HISS run on H_i near the a-HfO2/a-InGaZn4O7 interface, 0.7 Å inside a-HfO2 from interface 2, coordinated by 1 O (q = +1) or by 1 In and 1 Zn (q = -1) (remark: one site in one model; shallow levels aren't counted) finished: stable charge across the gap of amorphous InGaZn4O7 = 1 e
HISS run on Al on Zn's site with added H near the interface of amorphous Al2O3 on amorphous InGaZn4O7, 0.1 Å into the amorphous InGaZn4O7 from interface 1 (remark: one site in one model; shallow levels aren't counted; the passivant doesn't stay bonded at the defect; its depth differs with its charge) finished: stable charge across the gap of amorphous InGaZn4O7 = 2 e